Calculated properties

At the ωB97M-V/SMD//B3LYP-D4 level, AlF$_{2}$(H$_{2}$O)$_{3}$–F in an aqueous environment (dash indicates the target bond, before onset of attack) shows a WBI of the Al–F bond to the leaving group of 0.47, a partial charge on the central Al from IAO population analysis of 1.55 e, an IAO-derived partial atomic charge on the F being displaced of -0.71 e, a HOMO energy of -11.857 eV and an orbital energy of the possibly diffuse LUMO of 0.502 eV.